Computed values

When a (010) slab of Al₇BiO₄₈Si₁₆ in P1 is calculated with r2SCAN+rVV10, the surface energy is 0.13 J/m2. We ran r²SCAN on CuPrSe$_{2}$(001) in P2$_{1}$/c and found that its surface energy is 0.56 J/m2. We ran r2SCAN+rVV10 on ordered SbTe$_{0.5}$S$_{2.5}$(10$\bar{1}$) in P2$_{1}$/m and found that its surface energy is 0.20 J/m2. We ran r²SCAN on the (13-1) surface of AgAu5 in C2/m and found that its surface energy is 0.89 J/m2. We ran r²SCAN on MoSc$_{3}$O$_{6}$(21$\bar{3}$1) in R$\bar{3}$ and found that its surface energy is 1.42 J/m2. We ran r2SCAN+rVV10 on MoTa(211) in Pm$\bar{3}$m and found that its surface energy is 3.57 J/m2. When Bi$_{3}$TeS$_{6}$(20$\bar{1}$) in P2$_{1}$/m is calculated with r2SCAN+rVV10, the surface energy is 0.31 J/m2. When ZnHg$_{3}$Mg$_{8}$Se$_{12}$($\bar{1}$32) in P1 is calculated with r²SCAN, the surface energy is 0.43 J/m2. We ran r²SCAN on BiRbSiS$_{4}$(10$\bar{3}$) in P2$_{1}$/c (remark: perhaps lowered by a distortion) and found that its surface energy is 0.19 J/m2. When Ga$_{2}$SrSb$_{2}$(10$\bar{1}$4) in R$\bar{3}$m is calculated with r²SCAN, the surface energy is 0.32 J/m2. When the (310) surface of Zr3Ge2 in P4/mbm is calculated with r²SCAN, the surface energy is 1.94 J/m2. When SnGe$_{4}$O$_{9}$(12$\bar{3}$1) in P321 is calculated with r²SCAN (remark: perhaps lowered by a distortion), the surface energy is 0.74 J/m2. When VCuK$_{2}$Se$_{4}$(012) in Fddd is calculated with r²SCAN, the surface energy is 0.20 J/m2. We ran r2SCAN+rVV10 on SrO$_{2}$H$_{2}$(100) in Pnma and found that its surface energy is 0.44 J/m2. We ran r²SCAN on ordered Cu$_{2}$Hg$_{0.125}$Zn$_{0.875}$GeS$_{4}$(112) in P$\bar{4}$2m (remark: may be polar) and found that its surface energy is 0.64 J/m2. We ran r²SCAN on La$_{4}$Ca$_{3}$O$_{9}$(201) in Cc and found that its surface energy is 1.06 J/m2. When GaHfPd$_{2}$(11$\bar{2}$0) in P6$_{3}$/mmc is calculated with r²SCAN, the surface energy is 1.80 J/m2. We ran r²SCAN on Ni$_{5}$SrP$_{2}$(121) in Immm and found that its surface energy is 1.31 J/m2. When ReZrSi(20$\bar{2}$1) in P$\bar{6}$2m is calculated with r²SCAN, the surface energy is 2.74 J/m2. When 8H-ZnS(21$\bar{3}$0) is calculated with r²SCAN, the surface energy is 0.62 J/m2. When the (010) surface of AgHg2InS4 in Cm is calculated with r²SCAN (remark: perhaps lowered by a distortion), the surface energy is 0.26 J/m2. When the (010) surface of SrAuIn2 in Cmcm is calculated with r²SCAN, the surface energy is 0.62 J/m2. We ran r²SCAN on Co$_{3}$Ta$_{2}$Si(11$\bar{2}$0) in P6$_{3}$/mmc and found that its surface energy is 2.77 J/m2. We ran r²SCAN on RhMo$_{11}$Si$_{24}$(101) in P1 and found that its surface energy is 1.73 J/m2. We ran r²SCAN on Al$_{2}$CuNb(111) in P4/mmm and found that its surface energy is 2.08 J/m2. We ran r²SCAN on L12 PtFe$_{3}$(110) and found that its surface energy is 2.15 J/m2. We ran r²SCAN on Be$_{3}$ZnTe$_{4}$(210) in P$\bar{4}$3m and found that its surface energy is 0.55 J/m2. We ran r²SCAN on the (100) surface of InAsS4 in I-4 and found that its surface energy is 0.32 J/m2. When the (0001) surface of Ta3Fe8Ga in P3m1 is calculated with r²SCAN, the surface energy is 2.15 J/m2. We ran r²SCAN on Pt$_{4}$BaAs$_{6}$(001) in C2/c (remark: may be polar) and found that its surface energy is 1.15 J/m2. When Ga$_{2}$Fe$_{3}$Mn$_{3}$(113) in P$\bar{4}$m2 is calculated with r²SCAN, the surface energy is 1.84 J/m2. We ran r2SCAN+rVV10 on InCa$_{2}$(101) in Pnma and found that its surface energy is 0.81 J/m2.